Compound, Symmetry, System, Theory, Result
rhombohedral PtPbI6, No. 148, -, r2SCAN meta-GGA, Vzz(I) 79.18 10²¹ V/m²; I quadrupolar asymmetry parameter ηQ 0.46; quadrupole coupling constant (QCC) of iodine-127 1317.2 MHz
orthorhombic InI2F, No. 63, -, r2SCAN+rVV10, Vzz(I) 77.11 10²¹ V/m²; I quadrupolar asymmetry parameter ηQ 0.07; highest ν_NQR(¹²⁷I) 384.5 MHz
BeI2Cl4, P-4, -, r2SCAN meta-GGA, Vzz(I) 199.02 10²¹ V/m²; I quadrupolar asymmetry parameter ηQ 0.00; highest ν_NQR(¹²⁷I) 993.3 MHz
monoclinic AsIO2F4, No. 5, element: I, r2SCAN+D4 with spin-orbit coupling, Vzz(I) -189.78 10²¹ V/m²; I quadrupolar asymmetry parameter ηQ 0.24; quadrupole coupling constant (QCC) of iodine-127 3157.2 MHz; highest ν_NQR(¹²⁷I) 936.9 MHz